Calculated properties

compound & symmetry & functional & ΔE$_f$ [eV per atom] \\
\hline
Sc2HfZrAs4 & P2/m & DFT-r2SCAN & -1.41 \\
BiCu6O8 & Fm-3m & r2SCAN+U & -0.83 \\